DFT results

Within DFT (r2SCAN), Cu$_{4}$Si$_{3}$ (#11) is found to have a density of 5.69 g/cm³, an energy above competing phases of 58 meV/atom, a cohesive energy of 4.23 eV/atom and a states at Fermi level of 0.22 per eV per atom.
Within r2SCAN+rVV10, Reuss's bound at 300 K, CdIn$_{2}$GeAs$_{4}$ (#121) is found to have a Reuss bulk modulus at 300 K by r2SCAN of 60.3 GPa.
Li$_{3}$MnO$_{4}$ (#62) was studied in r2SCAN+U, where its volume equals 10.6 Å³/atom.
Y2Pt3Ge3 (Im-3m) was studied in DFT (r2SCAN), where its magnetic moment equals 0.00 μB/atom.
Within DFT (r2SCAN), Sc$_{3}$B$_{4}$C (#12) (remark: the magnetic order is undecided) is found to have a largest atomic moment of 0.06 μB, a magnetisation of 0.02 T and a size of the spin polarisation at Fermi level of 1 %.
Within DFT (r2SCAN), Fe$_{6}$GaGe (#123) is found to have a formation energy of -0.06 eV/atom.
Within r2SCAN+U, FeTiO3 (P-1) is found to have a largest atomic moment of 3.42 μB, a magnetisation of 0.00 T and a lead of parallel spins over the best other order of -3 meV per magnetic atom. When FeTiO3 (R-3) is measured, the ordered moment is 4 μB (for Fe, approximate, neutron diffraction).
Within hybrid DFT (HSE06), Ca$_{4}$VO$_{5}$ (#166) is found to have a calculated band gap of 2.62 eV.